Within HISS, FeCa₂O₃Br (space group P4/nmm) (remark: not the ground state) is found to have a magnetic moment of 0.71 μB/atom.
Zn₃AuTi₄ (space group P4/mmm) was studied in hybrid DFT (HSE06), where its density of states within about 0.2 eV of the Fermi level equals 0.736 states/eV per atom.
Within HLE17, Cs2MgCdP2 (space group P-4m2) is found to have an electron effective mass of 0.28 m_e.
ordered Cd₀.₅Hg₀.₅S (space group R3m) (+1.5% (10-10) biaxial strain, out-of-plane dimension fixed) was studied in ωB97X, where its calculated band gap equals 5.34 eV.